{"compound": "tetragonal Al₅Mn₂V (100) surface", "space_group": "I4/mmm", "system": "slab thickness = 9.5 Å", "method": "PBEsol", "net magnetic moment [μB/atom]": 0.7}
{"compound": "BaMgO2", "space_group": "Pnma", "method": "HISS", "theoretical band gap [eV]": 5.5}
{"compound": "Sc2TiGa9", "space_group": "P4/mmm", "system": "neutral Sc interstitial, 24-atom cell, from the pure elements", "method": "MACE-MPA-0 (machine-learned potential)", "formation energy [eV]": 2.6}
{"compound": "Ru5PdGa6", "space_group": "C2/m", "system": "Cd substituting for Ga (next to 6 Ga, 1 Pd and 7 Ru), 1 in 12", "method": "r2SCAN", "substitution energy [eV]": 1.7}
{"compound": "Sr2PbC3O9", "space_group": "C2", "method": "PBEsol", "hole mass (harmonic mean over directions) [m_e]": 5.048}
{"compound": "orthorhombic Al₂NiSr", "space_group": "Cmcm", "method": "MS-B86bl", "density of states within about 0.4 eV of the Fermi level [states/eV per atom]": 0.497}
{"compound": "tetragonal In₂AuPd₅", "space_group": "I4/mmm", "system": "point defect V_Au⁰, relative to the pure elements, supercell of 32 atoms", "method": "r2SCAN", "formation energy [eV]": 1.3}
{"compound": "triclinic Ga₃AlS₂Se₄", "space_group": "P1", "method": "PET-MAD-S 1.6 (machine-learned potential)", "transverse speed of sound in a polycrystal [km/s]": 2.289, "elastic Debye temperature [K]": 260.5}
{"compound": "Pb2SnSe2Te", "space_group": "P3m1", "method": "r2SCAN", "theoretical widest gap near the Fermi level [eV]": 0.540, "theoretical gap between filled and empty levels [eV]": 0.540}
{"compound": "trigonal NbHf₂C₃", "space_group": "P-3m1", "system": "point defect Ti_Nb, sublattice concentration 1/4", "method": "r2SCAN", "density of states within about 0.4 eV of the Fermi level [states/eV per atom]": 0.218}
{"compound": "orthorhombic AgLa₆Mg₅ (010) surface", "space_group": "Cmmm", "system": "slab thickness = 16.5 Å", "method": "HSE06", "remark": "doubtful: it includes the strain energy of another functional's geometry", "surface energy [J/m2]": 0.9}
{"compound": "orthorhombic PbBa₂F₆ (001) surface", "space_group": "Immm", "system": "slab thickness = 12.8 Å", "method": "vdW-DF", "ionization energy [eV]": 5.3}
{"compound": "InAl4PAs4", "space_group": "Cm", "method": "LDA", "hole mass (harmonic mean over directions) [m_e]": 0.230}
{"compound": "monoclinic AuK₂AsS₄", "space_group": "P2₁/m", "system": "point defect V_K⁰ (6-fold site), relative to the pure elements, supercell of 32 atoms", "method": "r2SCAN", "formation energy [eV]": 3.8}
{"compound": "tetragonal Fe₃B₂", "space_group": "P4/mbm", "method": "r2SCAN", "remark": "doubtful", "volume [Å³/atom]": 9}
{"compound": "cubic CaF₂ (311) surface", "system": "slab thickness = 9.8 Å", "method": "HISS", "ionization energy [eV]": 9.8, "measured": "CaF2 (Fm-3m): ionisation energy = 11.96 eV (printed as work function, counted from valence band top)"}
{"compound": "tetragonal ZnAu₂Mg₃", "space_group": "P4/mmm", "system": "point defect Hg_Au, sublattice concentration 1/16", "method": "HSE06", "substitution energy [eV]": 0.8}
{"compound": "In₂CuLa", "system": "(001) thin film, roughly 11 angstroms thick, using the ordered phase's crystallographic axes, outermost indium atoms replaced by cadmium", "method": "HSE06", "theoretical band gap [eV]": 0.0}
{"compound": "monoclinic Ru₂Cr", "space_group": "C2/m", "method": "PBEsol+DMFT", "theoretical band gap [eV]": 0.0}
{"compound": "tetragonal SnPd₄Mg₅ (110) surface", "space_group": "P4/mmm", "system": "slab thickness = 4.4 Å", "method": "r²SCAN+D3(BJ)-ATM", "density of states within about 0.2 eV of the Fermi level [states/eV per atom]": 0.340}
{"compound": "trigonal Ga₅In₃TeSe₇", "space_group": "P3m1", "system": "point defect Hg_Ga (site 3 of 5), sublattice concentration 1/15", "method": "PBEsol+D3(BJ)", "theoretical gap between filled and empty levels [eV]": 0.000}
{"compound": "V6RuPd", "space_group": "Pm-3", "system": "neutral Ru-on-V antisite, 32-atom cell, from the pure elements", "method": "MACE-MPA-0 (machine-learned potential)", "formation energy [eV]": 0.0}
{"compound": "tetragonal Cd₂SrGe₂", "space_group": "I4/mmm", "method": "r²SCAN+SOC", "density of states within about 0.2 eV of the Fermi level [states/eV per atom]": 0.370}
{"compound": "MgBe2Se3", "space_group": "Cc", "system": "(010) surface, 5.8 Å film", "method": "HSEsol", "remark": "doubtful: it includes the strain energy of another functional's geometry", "surface energy [J/m2]": 0.6}
{"compound": "monoclinic Al₂Ni₃Pt₄", "space_group": "C2/m", "system": "point defect Pd_Pt (next to 4 Al, 4 Ni and 4 Pt), sublattice concentration 1/16", "method": "r2SCAN", "substitution energy [eV]": 0.2}
{"compound": "orthorhombic Al₈PAs₆Sb", "space_group": "Pmm2", "system": "point defect Sn_Sb, sublattice concentration 1/4", "method": "PBEsol", "remark": "doubtful", "substitution energy [eV]": 1.5}
{"compound": "orthorhombic PdPbO₂", "space_group": "Imma", "system": "point defect Ni_Pd, sublattice concentration 1/8", "method": "r2SCAN", "density of states within about 0.4 eV of the Fermi level [states/eV per atom]": 0.074}
{"compound": "tetragonal PdCo₂Ti₂ (100) surface", "space_group": "P4/mbm", "system": "slab thickness = 10.1 Å", "method": "r2SCAN", "mean distance to the nearest neighbour [Å]": 2.451, "distance between the film's outermost nuclei [Å]": 8.610, "shortest distance between two atoms [Å]": 2.321}
{"compound": "Mg2Si", "space_group": "P4/nmm", "system": "(100) surface, 10.3 Å film", "method": "BLYP", "remark": "doubtful: it includes the strain energy of another functional's geometry", "surface energy [J/m2]": 0.6}
{"compound": "orthorhombic Mg₅Si₃", "space_group": "Fmmm", "system": "point defect As_Si (5-fold site), sublattice concentration 1/12", "method": "HSE06", "substitution energy [eV]": -1.0}
{"compound": "monoclinic MoVPtSe₆", "space_group": "Cm", "method": "r²SCAN+rVV10+SOC", "theoretical band gap [eV]": 0.0}
{"compound": "Y6ScAlN8", "space_group": "P2/m", "system": "neutral Sc-on-Y antisite (site 1 of 4), 32-atom cell", "method": "r2SCAN", "mean outward shift of the defect site's first shell of neighbours [Å]": -0.081, "largest shift of a host atom [Å]": 0.319}